First-principles data

Crystal  Symmetry  Case  Method  Remark  Result
CNb2  -  film, in (100) orientation,, about 11 Å thick, with W for the outermost Nb  GGA-PBEsol  -  ⟨dNN⟩ 2.122 Å; separation of the outermost nuclei along the surface normal 9.152 Å; nearest-neighbor distance between a substituted site and the rest of the film 2.026 Å
Al2SeS  R3m  sheet, 3 layers  PBE+D3(BJ)  -  ⟨dNN⟩ 2.385 Å; separation of the outermost nuclei along the surface normal 20.80 Å; mean interlayer distance 7.989 Å
Fe3NiB2  Fmm2  (110) surface, 3.6 Å film  GGA-PBEsol  -  ⟨dNN⟩ 1.972 Å; extent of the slab's atomic coordinates along the surface normal 2.464 Å; minimum nearest-neighbour distance 1.828 Å
ordered NiSi0.5Ge0.5 (010) surface  Pmc21  5.7 Å film  GGA-PBE  -  ⟨dNN⟩ 2.285 Å; extent of the slab's atomic coordinates along the surface normal 4.189 Å; minimum nearest-neighbour distance 2.241 Å
GeSiTi (010) surface  C2/c  8.4 Å film  GGA-PBEsol  -  ⟨dNN⟩ 2.539 Å; extent of the slab's atomic coordinates along the surface normal 7.375 Å; minimum nearest-neighbour distance 2.520 Å
C2Hf3N (001) surface  Immm  14.5 Å film  GGA-PBEsol  -  ⟨dNN⟩ 2.231 Å; extent of the slab's atomic coordinates along the surface normal 12.87 Å; minimum nearest-neighbour distance 2.146 Å
CdCl3K (010) surface  Pnma  6.1 Å film  GGA-PBE  -  ⟨dNN⟩ 2.625 Å; extent of the slab's atomic coordinates along the surface normal 6.729 Å; minimum nearest-neighbour distance 2.409 Å
PtSbY (110) surface  F-43m  9.2 Å film  r2SCAN meta-GGA  -  ⟨dNN⟩ 2.756 Å; extent of the slab's atomic coordinates along the surface normal 7.238 Å; minimum nearest-neighbour distance 2.684 Å
CoFe (110) surface  Pm-3m  15.4 Å film  GGA-PBEsol  doubtful: the cells may differ in a second way, such as a distortion that only some of them made, so their differences needn't come from the stated change  ⟨dNN⟩ 2.378 Å; extent of the slab's atomic coordinates along the surface normal 14.39 Å; minimum nearest-neighbour distance 2.315 Å
WC-type NbN  P-6m2  (11-20) surface, 7.3 Å film  DFT-LDA  -  ⟨dNN⟩ 2.120 Å; extent of the slab's atomic coordinates along the surface normal 5.659 Å; minimum nearest-neighbour distance 2.034 Å
ScZnInO4  R3m  (11-20) surface, 5.1 Å film  GGA-PBEsol  -  ⟨dNN⟩ 1.963 Å; extent of the slab's atomic coordinates along the surface normal 3.521 Å; minimum nearest-neighbour distance 1.885 Å
S5Sb4Sc4SeTe6  -  2D form  GGA-PBEsol  -  ⟨dNN⟩ 2.677 Å; separation of the outermost nuclei along the surface normal 6.894 Å; cell parameter a 7.838 Å; cell parameter along the b axis 14.05 Å; average distance from Se to its 3 nearest neighbors 2.727 Å; average distance from S to its 3 nearest neighbors 2.606 Å